Computed values

amorphous In-Ga-Zn oxide (In:Ga:Zn = 4:1:1), H atom (neighbours Zn at 1.67 Å (which has 3 O), In at 2.14 Å (5 O); nearest O at 2.39 and 2.71 Å) at an O vacancy holding one H (charge 0; as H on metal; the missing O was bonded to 3 In and 1 Zn; nearest metals In at 1.9 Å, Ga at 1.9 Å, In at 2.5 Å, In at 3.0 Å and Zn at 3.0 Å) by r2SCAN (remark: a learned potential made the glass; the structure isn't a minimum in HSE06; it may ionize in a larger cell; this form is never the stable one in HSE06) -> s contribution to the local spin moment in the PAW sphere 0.025 electrons